- diamond-cubic Ge, Cr<sub>Ge</sub> center, at the measured lattice, charge -1, spin 3/2, about C3v symmetry, nucleus: Ge with 4 Ge at 2.42 to 2.45 Å, 4.12 Å from the atom with the most spin, mean of 3 alike: hybrid DFT (HSE06) (remark: may be spin-contaminated; sensitive to the k-mesh; rough, as it's sensitive to the k-mesh; the isotropic part lacks core polarization) principal ⁷³Ge hyperfine value (smallest in size) -6.74 MHz, principal ⁷³Ge hyperfine value (middle in size) -6.75 MHz, principal ⁷³Ge hyperfine value (largest in size) -7.31 MHz
- α-quartz GeO<sub>2</sub> (P3<sub>1</sub>21, #152), Y<sub>Ge</sub> center, charge 0, spin 1/2, about C1 symmetry, nucleus: Ge with 4 O at 1.73 to 1.81 Å, 1.81 Å from the atom with the most spin: hybrid DFT (HSE06) (remark: a lower, rearranged state exists; the isotropic part lacks core polarization) principal ⁷³Ge hyperfine value (smallest in size) 19.7 MHz, principal ⁷³Ge hyperfine value (middle in size) 19.8 MHz, principal ⁷³Ge hyperfine value (largest in size) 21.1 MHz
- zinc-blende SiGe (F-43m), Cr on Si's site, an ordered alloy, charge 0, spin 1, about Td symmetry, nucleus: Ge with 4 Si at 2.40 Å, 6.05 Å from the atom with the most spin, mean of 12 alike: hybrid DFT (HSE06) (remark: may be spin-contaminated; the isotropic part lacks core polarization) principal ⁷³Ge hyperfine value (smallest in size) 1.30 MHz, principal ⁷³Ge hyperfine value (middle in size) 1.35 MHz, principal ⁷³Ge hyperfine value (largest in size) 3.11 MHz